Computed values

ωB97X-D3(BJ) gives the insertion Al(CH<sub>3</sub>)<sub>2</sub>Cl(g) + GeH<sub>2</sub>(g) → Al(GeH<sub>2</sub>CH<sub>3</sub>)(CH<sub>3</sub>)Cl(g) a Hirshfeld charge of the aluminum atom in the product of 0.47 e and a Hirshfeld charge of the germanium atom in the product of 0.13 e.